Formula	Space group	Theory	Result
Sr3As4	Fdd2	r2SCAN+rVV10	elastic shear modulus 26.2 GPa; E-modulus 65.3 GPa; Poisson's ratio 0.25; mass per unit volume 4.72 g/cc; inverse volume compressibility 43.1 GPa; universal anisotropy 0.06
Cs2 Np2 Rh1 Se6	P-1, triclinic	r2SCAN+rVV10	N(E_F) 0.23 per eV per atom